DFT results

Within PBEsol, trigonal Ni$_2$Au$_7$ [P$\bar{3}$1m] is found to have a shear modulus (Hill average) of 35.48 GPa, a Young's modulus (Hill average) of 99.92 GPa, an elastic constant C11 of 230.6 GPa, an elastic constant C12 of 158.5 GPa, an elastic constant C13 of 150.0 GPa and an elastic constant C33 of 252.7 GPa.

Within PET-OMat-S (machine-learned potential), tetragonal ordered MgS$_{0.5}$Se$_{0.5}$ [I$\bar{4}$2d] is found to have a shear modulus (Hill average) of 16.76 GPa, a Young's modulus (Hill average) of 45.17 GPa, an elastic constant C11 of 62.33 GPa, an elastic constant C12 of 42.70 GPa, an elastic constant C13 of 42.97 GPa and an elastic constant C33 of 62.26 GPa.

Within PET-OMat-S (machine-learned potential), orthorhombic AlGa$_2$ScN$_4$ [Pmm2] is found to have a shear modulus (Hill average) of 73.06 GPa, a Young's modulus (Hill average) of 190.2 GPa, a Poisson's ratio (Hill average) of 0.301, a longitudinal speed of sound in a polycrystal of 7.507 km/s, a transverse speed of sound in a polycrystal of 4.003 km/s and an elastic Debye temperature of 578.8 K.

Within PET-OMat-S (machine-learned potential), orthorhombic Au$_5$Mn [Cmmm] is found to have a shear modulus (Hill average) of 21.38 GPa, a Young's modulus (Hill average) of 60.77 GPa, a Poisson's ratio (Hill average) of 0.421, a longitudinal speed of sound in a polycrystal of 3.088 km/s, a transverse speed of sound in a polycrystal of 1.140 km/s and an elastic Debye temperature of 148.4 K.

Within PET-MAD-S 1.6+D3(BJ) (machine-learned potential), rhombohedral ordered Cd$_{0.25}$Hg$_{0.75}$Se [R3m] is found to have a shear modulus (Hill average) of 12.24 GPa, a Young's modulus (Hill average) of 33.89 GPa, an elastic constant C11 of 70.77 GPa, an elastic constant C12 of 40.94 GPa, an elastic constant C13 of 35.84 GPa and an elastic constant C33 of 74.30 GPa.

tetragonal NbTiSb [P4/nmm] was studied in PET-OMat-S (machine-learned potential), where its shear modulus (Hill average) equals 68.54 GPa, its Young's modulus (Hill average) equals 175.2 GPa, its energy relative to the I4mm structure equals 13.03 meV/atom, its Poisson's ratio (Hill average) equals 0.278, its longitudinal speed of sound in a polycrystal equals 5.380 km/s and its transverse speed of sound in a polycrystal equals 2.983 km/s.

Within MACE-MPA-0 (machine-learned potential), Sn3In2Se6 [P-31m] is found to have a shear modulus (Hill average) of 16.59 GPa, a Young's modulus (Hill average) of 43.90 GPa, an elastic constant C11 of 60.51 GPa, an elastic constant C12 of 30.08 GPa, an elastic constant C13 of 28.57 GPa and an elastic constant C33 of 79.23 GPa.

Within MACE-MPA-0 (machine-learned potential), Zr6IrSb2 [P-62m] is found to have a shear modulus (Hill average) of 52.55 GPa, a Young's modulus (Hill average) of 136.8 GPa, an elastic constant C11 of 185.6 GPa, an elastic constant C12 of 97.14 GPa, an elastic constant C13 of 83.22 GPa and an elastic constant C33 of 146.9 GPa.

Within PET-MAD-S 1.6 (machine-learned potential), tetragonal GaNb$_2$ [I4/mmm] is found to have a shear modulus (Hill average) of 63.06 GPa, a Young's modulus (Hill average) of 165.3 GPa, an elastic constant C11 of 207.2 GPa, an elastic constant C12 of 138.0 GPa, an elastic constant C13 of 92.93 GPa and an elastic constant C33 of 249.3 GPa.

Within rev-vdW-DF2, SnS2 [R-3m] is found to have a shear modulus (Hill average) of 20.53 GPa, a Young's modulus (Hill average) of 51.03 GPa, an elastic constant C11 of 120.5 GPa, an elastic constant C12 of 29.00 GPa and an elastic constant C13 of 11.21 GPa.

rhombohedral Zn$_3$Cd$_2$S$_3$Te$_2$ [R3m] was studied in MACE-MPA-0 (machine-learned potential), where its shear modulus (Hill average) equals 18.72 GPa, its Young's modulus (Hill average) equals 49.53 GPa, its elastic constant C11 equals 70.96 GPa, its elastic constant C12 equals 37.26 GPa, its elastic constant C13 equals 27.68 GPa and its elastic constant C33 equals 93.56 GPa.

Within SevenNet-0 (machine-learned potential), monoclinic IrPtGeSi [Pm] is found to have a shear modulus (Hill average) of 27.68 GPa, a Young's modulus (Hill average) of 77.92 GPa, a Poisson's ratio (Hill average) of 0.407, a longitudinal speed of sound in a polycrystal of 3.720 km/s, a transverse speed of sound in a polycrystal of 1.470 km/s and an elastic Debye temperature of 197.6 K.

Within SevenNet-l3i5 (machine-learned potential), Mg4Ta2O9 [P321] is found to have a shear modulus (Hill average) of 44.80 GPa, a Young's modulus (Hill average) of 115.6 GPa, an energy relative to the P-3c1 order with 50% unlike pairs of 120.6 meV/atom, a Poisson's ratio (Hill average) of 0.290, a longitudinal speed of sound in a polycrystal of 5.110 km/s and a transverse speed of sound in a polycrystal of 2.779 km/s.

Within PBEsol, tetragonal La$_8$AsP$_3$Sb$_4$ [I4/mmm] is found to have a shear modulus (Hill average) of 36.85 GPa, a Young's modulus (Hill average) of 92.91 GPa, an elastic constant C11 of 111.3 GPa, an elastic constant C12 of 63.91 GPa, an elastic constant C13 of 18.84 GPa and an elastic constant C33 of 156.2 GPa.

α-AgGaO$_2$ [R$\bar{3}$m] was studied in r2SCAN, where its shear modulus (Hill average) equals 48.93 GPa, its Young's modulus (Hill average) equals 133.3 GPa, its elastic constant C11 equals 261.3 GPa, its elastic constant C12 equals 95.09 GPa and its elastic constant C13 equals 80.56 GPa.

Measurements on Cs (Im-3m) find a shear modulus of 0.65 GPa (bcc), a Young's modulus of 1.7 GPa (bcc, 300 K, annealed), a C11 of 2.5 GPa (bcc, 298 K), a C12 of 2.16 GPa (bcc, C' extrapolated to 4.2 K from 63-78 K data), a C44 of 1.48 GPa (bcc, single crystal, 78 K) and a Poisson's ratio of 0.3 (bcc). Within MACE-MPA-0 (machine-learned potential), caesium-I is found to have a shear modulus (Hill average) of 1.52 GPa, a Young's modulus (Hill average) of 4.49 GPa, an elastic constant C11 of 31.29 GPa, an elastic constant C12 of 30.53 GPa, an elastic constant C44 of 3.45 GPa and a Poisson's ratio (Hill average) of 0.476.